Computed values

* amorphous InGaZnO4 cooled from the melt at 270 K/ps, In atom (with a share of the trapped electrons; neighbours O at 2.15, 2.20, 2.20 and 2.24 Å; nearest metal Zn at 2.83 Å; 1.75 Å from the defect) at an O vacancy (charge 0; the missing O was bonded to 1 In and 2 Zn; nearest metals Zn at 1.4 Å, In at 1.7 Å, Zn at 1.8 Å, In at 3.2 Å and Zn at 3.5 Å): HSE06 on r2SCAN geometries (remark: such values missed their lab check, which had only other elements; a learned potential made the glass; the structure isn't a minimum in HSE06) ¹¹⁵In C_Q 170 MHz, EFG asymmetry parameter η 0.56